DFT results

Compound  Space group  System  Theory  Remark  Result
aqueous GeH2(SiH3)-SiH3 + HF2⁻ reaction (Ge–Si cleavage, SiGe cluster model)  -  1 extra explicit H2O, 1 M etchant, direct path, no adduct  LC-ωPBE-D3(BJ)/SMD//B3LYP-D4  this method missed its lab check; with so few waters the barrier may be far off; ωB97M-V's barriers for Ge and SiGe are far above those from measured etch rates  overall free-energy barrier ΔG‡ (25 °C, largest climb from the reactants or any earlier minimum) 169.6 kJ/mol; common logarithm of the transition-state theory (TST) rate per bond per second in 1 molar etchant at 25 °C -16.9
amorphous phase of In-Ga-Zn-O with 1:1:4 cation stoichiometry  -  O atom (neighbours Ga at 1.92 Å (which has 4 O), Zn at 1.96 Å (4 O), Zn at 2.03 Å (3 O), Zn at 2.15 Å (5 O); 2.89 Å from the defect) at an O vacancy (charge 0; the missing O was bonded to 1 Ga and 2 Zn; nearest metals Ga at 1.5 Å, Zn at 1.7 Å, Zn at 2.2 Å, Zn at 3.1 Å and Zn at 3.2 Å)  HSE06 on r2SCAN geometries  such values missed their lab check; a learned potential made the glass  ¹⁷O quadrupolar coupling constant C_Q 2.77 MHz; EFG asymmetry parameter η 0.49
the gas-phase dissociation WOCl4(py) → WOCl4 + pyridine  -  py: pyridine  ωB97M-V//ωB97X-D3(BJ)  not checked against measurements  bond dissociation energy (BDE) at 0 K 1.05 eV
cubic ZnS (F-43m) with I/(I+S) = 1.56% (4.0×10²⁰ cm⁻³)  -  regularly spaced neutral dopants, constrained to the pristine r2SCAN cell, no SO coupling  LAK on r2SCAN geometries  not checked against measurements  impurity scattering potential for electrons (rms matrix element times cell volume) at q = 0.51 Å⁻¹ and 0.81 eV from the conduction band edge 59 eV Å³
diamond-cubic Ge  Fd-3m  interstitial H, at the measured lattice, charge 0, spin 1/2, about D3d symmetry, nucleus: Ge with 4 Ge at 2.45 Å, 4.02 Å from the atom with the most spin, mean of 12 alike  HSE06  this charge is never the stable one; probably depends on the cell's size; the isotropic part lacks core polarization  ⁷³Ge Fermi contact hyperfine interaction -5.19 MHz; ⁷³Ge dipolar hyperfine constant T (A∥ = a_iso + 2T) 0.06 MHz
proton-transfer transition state of the gas-phase ligand exchange Co(CH2CHCH2)(CO)3 + (CH3)2NNH2 → Co(CH3N(CH3)NH)(CO)3 + CH3CHCH2  -  singlet pathway  ωB97X-D3(BJ)  -  d(Co–C) of the breaking bond 2.22 Å; Mayer bond index of the breaking Co···C bond 0.73; d(H–N) of the breaking bond 1.33 Å; Mayer bond index of the breaking H···N bond 0.36; d(Co–N) of the forming bond 1.93 Å; Mayer's bond order for the nascent cobalt-nitrogen bond 0.68
hydroxylated MgO(111) substrate with 13.1 × 10¹⁴ bridging OH groups/cm²  -  Cl atom (in Cl3Ti; bonded to Ti; accepting an H bond from O; Cl-Ti 2.29 Å; one of 2 alike) of the adsorbed product of the step O-H* + TiCl4 → O-TiCl3* + HCl, adsorbate coverage of 1.09 per nm²  HSE06 ΔSCF on r2SCAN+rVV10 geometries  its lab check passed, but had no case like this; the product may have lower forms  Cl 2p3/2 binding energy (referenced to the vacuum level of the adsorbate-free surface, calibrated to one measured line) 201.05 eV
pristine W(110)  -  band of the C-H stretch of CH3 bonded to N (the lower in wavenumber of 2 such; 2 modes per cell) at the reacting site after the step SiMe3(NMe2) → SiMe3* + NMe2*, 1.1 nm² surface cell  r2SCAN+rVV10  not checked against measurements; the product may have lower forms  infrared band strength per cell for out-of-plane polarisation 5.6 km/mol
amorphous In-Ga oxide (In:Ga = 3:1)  -  In atom (bonded to 6 O; 3.69 Å from the defect) at interstitial H (charge -1; as H on metal; nearest metals In at 1.8 Å, In at 1.9 Å, In at 2.9 Å, In at 3.2 Å and In at 3.3 Å)  r²SCAN  such values missed their lab check, which had only other elements; a learned potential made the glass; usually not the lowest form at this charge  ¹¹⁵In quadrupolar coupling constant C_Q -233 MHz; EFG asymmetry parameter η 0.40
Co_Ni substitution at the Σ3 (111)[1-10] STGB in CsCl-type NiAl  -  3.52 solute atoms/nm²  r²SCAN  -  shortest cobalt-aluminum distance 2.48 Å; shortest cobalt-nickel distance 2.75 Å; Q_Bader of solute Co -1.67 e; change in grain boundary normal expansion with respect to the clean boundary 0.00 Å
surface reaction SiH2I2_ad → SiH2I_ad + I_ad on Si-terminated Mo3Si(110) in the presence of 14.8 coadsorbed F per nm²  -  supercell area of 1.35 nm²  r2SCAN+rVV10//rev-vdW-DF2  the same calculation in rev-vdW-DF2 missed its lab check on clean surfaces' barriers; the layer has a lower arrangement that the search missed; the surface itself rearranges; counts from the reactant's rearranged layer; the top may be too high, as its layer is in a higher form than the reactant's; may include a further rebuilding of the surface; only an estimate, as no saddle converged; it binds differently on the clean surface  transition-state destabilisation relative to the clean surface, both energies referenced to the gas (positive = less stable) 3.62 eV
amorphous InGaZnO4  -  Zn atom (neighbours O at 1.90, 1.92 and 2.01 Å; nearest metal In at 2.95 Å; 1.65 Å from the defect) with the most spin in its sphere at an O vacancy with one H 3.5 Å away (charge 0; as H on metal; the missing O was bonded to 1 In, 1 Ga and 2 Zn; the metals nearest to the vacant site are Zn at 1.6 Å, Ga at 2.1 Å, Zn at 2.2 Å, Zn at 2.2 Å and Zn at 3.6 Å)  r²SCAN  a learned potential made the glass; this form is never the stable one in HSE06  N_s↑ − N_s↓ in the atom's PAW sphere 0.029 electrons; l = 1 projected spin population in the atom's PAW augmentation sphere 0.040 electrons; d-orbital spin population in the atom's PAW sphere 0.008 electrons